As3 In4 N1 in No. 38 was studied in DFT-r2SCAN, where its near-Fermi-level density of states (DOS, window half-width ≈ 0.4 eV) equals 0.151 states/eV per atom.

Within HSEsol, a neutral C interstitial in C1 Hf2 N1 in No. 160 (28-atom cell) is found to have a near-Fermi-level density of states (DOS, window half-width ≈ 0.4 eV) of 0.225 states/eV per atom.

A Hf substitutional on Ta (site 3 of 3) in Mo4 Ta5 in No. 164 (1 in 20) was studied in DFT-r2SCAN, where its ΔE_sub equals 0.59 eV.

The (010) face of Au1 In1 Ni1 Sn1 in No. 12 (8.3 Å film) was studied in vdW-DF-cx, where its work function φ equals 4.22 eV.

A neutral S vacancy (site 4 of 6) in Hf3Zr2S6Te4 in P1 (30-atom cell, from the pure elements) was studied in rVV10 (remark: doubtful: it relaxed to a cell whose proportions differ from the given one's by over 8%), where its ΔEf equals 3.75 eV.

Within mBEEF, Br4 Cl19 Ru8 Se1 in No. 38 is found to have a near-Fermi-level density of states (DOS, window half-width ≈ 0.4 eV) of 0.659 states/eV per atom.

Within r2SCAN+D3(BJ), Hf2S3Se in Pm (remark: doubtful) is found to have an electron band mass of 0.59 mₑ.

Neutral antisite Y on the Pd sublattice in As2 Pd1 Y1 in No. 12 (32-atom cell) was studied in DFT-HSE06 (remark: doubtful: the cells may differ in a second way, such as a distortion that only some of them made, so their differences needn't come from the stated change), where its near-Fermi-level density of states (DOS, window half-width ≈ 0.4 eV) equals 0.420 states/eV per atom.

A neutral Sb interstitial in BaIrSbO6 in P312 (27-atom cell) was studied in DFT-r2SCAN, where its total spin magnetic moment of the cell equals 1 Bohr magnetons and its maximum site-projected spin moment equals 0.283 Bohr magnetons.

Within DFT-HSE06, Nb1 Ta1 Zn6 in No. 25 is found to have an average volume per atom of 16.0 A^3/atom.

A 2D sheet of Pd1 Se4 Sn1 was studied in DFT-r2SCAN, where its ionisation energy equals 5.88 eV.

Within AM05, Al substituting for Ge (site 4 of 8) in SnGe8C in Cm (1 in 24) is found to have a near-Fermi-level density of states (DOS, window half-width ≈ 0.4 eV) of 0.140 states/eV per atom.